DFT results

With r2SCAN+rVV10, we obtain for the reaction Cl* + SiMe3* → SiMe3Cl (ligand's removal by a reducing agent's fragment; following SiMe3Cl → SiMe3* + Cl*; the grafted Si is bonded to three Ru of the surface) on adsorbate-free Ru(0001) (1.01 nm² simulation cell) (remark: not checked against measurements) a ΔE to the non-interacting products (reaction energy) of 2.32 eV, a reaction energy, final state = products on the surface before desorption of 1.46 eV and an E_des (product) of 0.86 eV.